[HSE06 on r2SCAN geometries] amorphous In-Ga-Zn oxide (In:Ga:Zn = 2:1:2), Zn atom (bonded to 4 O; 2.80 Å from the defect) at interstitial H (charge -1; as H on metal; nearest metals In at 1.8 Å, In at 2.2 Å, Ga at 2.7 Å, Zn at 2.8 Å and Ga at 2.9 Å) (remark: such values missed their lab check; a learned potential made the glass; usually not the lowest form at this charge): C_Q(⁶⁷Zn) = -18.3 MHz
[r2SCAN+rVV10] monoclinic Hf0.25Zr0.75O2 (P21/c) alloyed with Ti at 3.12% of the metal sites, stress-free, one quasi-random Zr24Hf7TiO64 cell: ε_r^S (static, mean) = 19.9, minimum principal value of the static relative permittivity tensor at fixed strain = 16.0, intermediate principal value of the clamped static dielectric tensor = 20.9, highest principal static relative permittivity at constant strain = 22.8
[optB88-vdW//rev-vdW-DF2] Al(CH3)2 adsorbed on Al-terminated RuAl(100) precovered with 2.5 ethylcyclopentadienyl (EtCp) per nm², 1.61 nm² cell (remark: the same calculation in rev-vdW-DF2 missed its lab check on clean surfaces; the layer rearranges into a higher form than its reference, and a lower one may exist; an adsorbed state may be short-lived; the search may have missed a lower arrangement of the layer): formation energy relative to Al(s), CH4(g) and H2(g) = 1.21 eV
[DFT-r2SCAN] P6_3mc ZnO with a substitutional Nb_Zn concentration of 5.9×10²⁰ cm⁻³ (1.39% of Zn sites), periodic array of neutral dopants, at the undoped r2SCAN lattice, site symmetry m, no spin-orbit coupling (remark: not checked against measurements; another form is close in energy, and other methods may prefer it): average position of the lowest minority-spin Nb d state in the conduction band above E_VBM = 3.23 eV, bottom of the lowest minority-spin Nb d level in the conduction band, above the valence band edge = 3.11 eV, top of the lowest Nb d level in the minority-spin channel of the conduction band above the valence band maximum = 3.32 eV, occupation of the lowest Nb d level in the conduction band in the minority-spin channel = 0.0 %, share on Nb of the lowest minority-spin Nb d level in the conduction band = 68 %
[DFT-r2SCAN] sapphire (alumina), Ca_Al–Ca_Al complex, in its lowest form at each charge (remark: the pair may not be bound; not checked against measurements): relaxation volume in charge state -2 with the Fermi level at the valence band maximum = 25.2 Å^3, relaxation volume in charge state -2 with the Fermi level at the conduction band minimum = 9.3 Å^3, linear strain dependence of the formation energy under in-plane biaxial tension on (001), defect charge -2, Fermi level pinned at the valence band edge = -964 meV/%, lowest slope of formation energy vs. tensile strain among defect orientations, uniaxial stress along [100], charge -2, Fermi level at the valence band maximum = -362 meV/%, formation energy change per unit tensile strain under [100] uniaxial stress, highest value over orientations, q = -2, E_F at the valence band maximum = -321 meV/%
[r2SCAN+rVV10] clean GaAs(110), strained by +3.0% in its plane, neutral C atom on As's site, 1.44 nm² cell: average C–host bond length in the topmost atomic layer = 2.00 angstrom, mean distance from C in the second atomic layer to its bonded host neighbours = 2.05 angstrom, avg. C-host bond length (C in atomic layer 3) = 2.06 angstrom, average C bond length to host neighbours, 4th atomic layer = 2.06 angstrom, average C–host bond length for C in the sixth atomic layer = 2.06 angstrom
[DFT-r2SCAN] rutile germanium dioxide (P4_2/mnm, No. 136), Vac_O–N_O complex, charge +1, nearly C2v symmetry, atom: the defect's N, with 3 Ge as neighbours: maximum eigenvalue of the atom's 3×3 on-site Hessian block (all other atoms frozen) = 40.9 eV/Å², on-site force constant along the intermediate principal axis (all other atoms fixed) = 24.8 eV/Å², on-site IFC (softest axis, other atoms fixed) = 6.95 eV/Å²
[r2SCAN+rVV10] (001)-oriented polar orthorhombic Hf0.5Zr0.5O2 (space group Pca2_1) between short-circuited oxygen-terminated RuO2(100) electrodes, 8 cation planes thick, ordered alloy, rutile RuO2 strained to fit the film, abrupt single-domain model, polarization counted from cubic fluorite, with 1/2 H added for each outermost cation at its top interface, polarized toward the top interface, planes counted from the interface that the polarization points away from (remark: not checked against measurements; an electrode reconstructed): DOS at the Fermi level in cation layer 7 = 0.0016 per eV per cation, DOS at the Fermi level in cation layer 8 = 0.031 per eV per cation
[RPBE//rev-vdW-DF2] reaction ZrCpCl3(g) + Si2H6(g) → ZrSi2(s) + CpH(g) + H2(g) + 3 HCl(g) (remark: this method missed its lab check, putting depositions too far uphill): E_elec(products) − E_elec(reactants) = 3.27 eV, Gibbs reaction energy at 200 °C, all gases at 1 bar each = 1.59 eV, Gibbs reaction energy at 300 °C, all gases at 1 bar each = 1.26 eV, Gibbs reaction energy at 400 °C, all gases at 1 bar each = 0.93 eV
[harmonic transition-state theory on r2SCAN+rVV10//rev-vdW-DF2] the reaction AlHCl2* → AlHCl* + Cl* on Al-terminated Ni2Al3(10-11) (remark: the same calculation in rev-vdW-DF2 missed its lab check on barriers): log10(k_1/s⁻¹), forward step, T = 200 °C = 9.0, log10(k_1/s⁻¹), forward step, T = 300 °C = 9.6, log10(k_1/s⁻¹), forward step, T = 400 °C = 10.1, log10 of the backward rate constant in site⁻¹ s⁻¹ at 300 °C and unit coverages = 7.9, reactive sticking coefficient at 300 °C (log10) = 0.0
[RPBE] TiO2 (I41/amd), anatase structure, in tension along [100], other stresses relaxed (remark: not checked against measurements; in r2SCAN an instability sets in before the peak): ε_eng at peak tensile stress = 20 %
[DD-PBE0 on HSE06 geometries] monoclinic hafnium oxide, H_i–Sr_Hf complex, charge 0, spin 1/2, about C1 symmetry, nucleus: Hf with 7 O at 2.02 to 2.44 Å, 2.03 Å from the atom with the most spin (remark: this charge is never the stable one; the isotropic part lacks core polarization): Hf-177 isotropic HFCC = -23.4 MHz, ¹⁷⁷Hf dipolar HFC A_dip (A∥ = A_iso + 2A_dip) = -0.90 MHz
[LAK on r2SCAN geometries] gallium zinc oxide (amorphous, 1 Ga per 1 Zn), O atom (bonded to 2 Ga and 2 Zn; 3.74 Å from the defect) at interstitial H (charge -1; as a hydroxyl; nearest metals Ga at 2.5 Å, Zn at 2.6 Å, Zn at 2.8 Å, Zn at 2.8 Å and Ga at 3.1 Å) (remark: such values missed their lab check; a learned potential made the glass; metals trap two of the electrons; includes a lasting rearrangement of the glass; the sign means little, as η is near 1): ¹⁷O NMR quadrupolar coupling parameter C_Q = 1.72 MHz
[r2SCAN+rVV10] V_O–H complex near the a-HfO2/1L-MoS2 interface, 1.1 Å into the amorphous HfO2 from interface 1 (remark: one site in one model; the defect moves or rebonds away from this site; a lower structure may be missing; the passivant doesn't stay bonded at the defect; includes a wider rearrangement of the stack; not checked against measurements): binding energy (positive if bound) relative to interstitial H 5.4 Å into the amorphous HfO2 (Fermi level at the VBM of monolayer MoS2) = -0.26 eV, binding energy (positive if bound) relative to interstitial H 5.4 Å into the amorphous HfO2 (Fermi level at mid-gap of monolayer MoS2) = -0.26 eV, binding energy (positive if bound) relative to interstitial H 5.4 Å into the amorphous HfO2 (Fermi level at the CBM of monolayer MoS2) = -0.26 eV
[rev-vdW-DF2//r2SCAN+rVV10] α-AlF3(01-12) at its fivefold site, ligand transfer F* + AlCl(CH3)2 → Cl* + AlF(CH3)2, which hands Cl to a top Al atom (originally bonded to 5 F; already with 1 Cl in place of as many F), 1.92 nm² cell (remark: not checked against measurements): relative energy of the most stable bound configuration found, referenced to the separated reactants = -2.37 eV
[DFT-HSE06] amorphous SiO2 on amorphous InGaZnO4 (model 2), O atom (bonded to 1 H at 0.99 Å, 1 Zn at 1.98 Å and 1 In at 2.01 Å; bonded to the added H; 0.9 Å into the amorphous InGaZnO4 from the interface) at a Ga vacancy with added H (charge 0; 1.3 Å into the amorphous InGaZnO4 from the interface) in a stack (remark: one small model of the interface; includes a wider rearrangement of the stack; atoms move off their sites): net charge on O from ground-state IAO population analysis = -0.94 e
[DFT-r2SCAN] hexagonal La2O3 (P-3m1), F on O's site, on the O site with 6 La neighbours at a mean 2.73 Å, net spin 1 μB at charge 0 and 0 μB at charge -1, in a metastable form at charge -1 (remark: one charge would lose its carrier to a band): mass-weighted lattice relaxation ΔQ between the 0 and -1 charge states = 1.80 amu^½ Å, largest shift in atomic position between the relaxed 0 and -1 charge states = 0.07 angstrom
[ωB97M-V/SMD//B3LYP-D4 with no outer waters] the aqueous equilibrium [Ti(C2O4)(OH)2(H2O)2] + C2H2O4 ⇌ [Ti(C2O4)2(H2O)3] + H2O, ligand, in any protonation state: oxalate (remark: not checked against measurements, and ωB97M-V/SMD's mean absolute error on binding constants is 9.3 log units): log K value for the reaction at 25 °C = -2.1, standard Gibbs free energy of reaction at 25 °C = 11.8 kJ/mol
[r2SCAN+rVV10] polar o-phase (Pca21) ZrO2 (001) film with 6 layers of metal ions and vacuum on both sides, polar axis c, 1×2 cell, with 2 × (OH⁻ added on the positive face and H⁺ added on the negative face), doped with 1 Ca for Zr and 1 O vacancy per 53 Å² cell, dopants in the outermost cation layer at the polarization's negative face (remark: not checked against measurements; includes a lasting rearrangement of the host; sensitive to the arrangement of H): vacuum-level offset of the doped film minus that of the undoped film (positively polarized surface relative to negatively polarized surface) = -0.90 eV
[DFT-HSE06] interstitial H near the interface of amorphous Al2O3 on amorphous Si3N4, 2.4 Å into the amorphous Si3N4 from interface 2, bonded to 1 N at charge +1, bonded to 1 Si at charge -1 (remark: one site in one model; not converged with the cell's size; its depth differs with its charge; this method missed its lab check): (+1/-1) charge transition level above the VBM of amorphous Si3N4 = 2.47 eV, E_C − E_t (+1/-1, a-Si3N4) = 1.97 eV, (+1/-1) charge transition level above the VBM of amorphous Al2O3 = 4.61 eV, E_C − E_t (+1/-1, a-Al2O3) = 0.83 eV
[transition-state theory on HSE06-D3(BJ)//r2SCAN+rVV10 with a CCSD(T) cluster correction] 2×1-reconstructed silicon (001) surface passivated with hydrogen, reaction GeH3SiH3(g) + H* → GeH3* + SiH4(g) (exchange with a surface group; the molecule's Ge atom gives one of its own H atoms to the leaving group, and takes the surface's) at a surface Si atom, 2.36 nm² cell (remark: not checked against measurements): lg(k/s⁻¹) for passage over the barrier from the adsorbed state at 800 °C = 5.2, lg(k/s⁻¹) for passage over the barrier from the adsorbed state at 1000 °C = 6.5
[r2SCAN+rVV10] otherwise clean AlN(10-10) surface, reaction SiH4(g) + NH2* → NH(SiH3)* + H2(g) (exchange with a surface group; the two bonds swap partners) at a surface Al atom, a neighbouring N bears H, 1.23 nm² cell (remark: other bonds change too): d(Si–N) at the TS (bond formed) = 1.79 angstrom, d(H–H) at the TS (bond formed) = 1.12 angstrom, TS bond length of the Si–H bond that is cleaved = 1.92 angstrom, TS bond length of the N–H bond that is cleaved = 1.24 angstrom, minimum possible magnitude of the imaginary frequency at the saddle point = 1487 cm^-1
[DFT (LDA)] polar Pca2₁ ZrO2 containing La on 6.25% of cation sites together with compensating O-site vacancies on 1.56% of O sites, (111) film at -2% biaxial strain, one quasi-random Zr30La2O63 cell, uniform polarization reversal with oxygen crossing the cation planes, through Pbcm (remark: not checked against measurements): ferroelectric switching barrier = 113.6 meV per formula unit, energy offset of the reversed-polarization state from the starting state, without dopant migration = 9.4 meV per formula unit, ½ΔP on switching, c-axis component = 65.4 μC/cm2
[optB88-vdW on rev-vdW-DF2 geometries] bare (110)-oriented NiAl surface, ordered monolayer of the phosphonic acid C8H19O3P (R-PO(OH)2 → RPO3* + H2, R = octyl) (remark: this kind of calculation missed its lab check; at one density or more, the molecules pull a cation off the surface, and may etch it): packing density with the lower energy per molecule (3.46 vs. 4.33) = 3.46 molecules/nm²